First-principles data

rev-vdW-DF2 gives CH3C(C)O adsorbed on Co(0001) a shortest C–Co bond length between adsorbate and surface of 1.87 Å, a shortest O–Co bond length between adsorbate and surface of 1.95 Å, a longest C–C bond in the adsorbed species of 1.50 Å, a d(C–H) in the adsorbate of 1.10 Å and a d(C–O) in the adsorbate of 1.31 Å.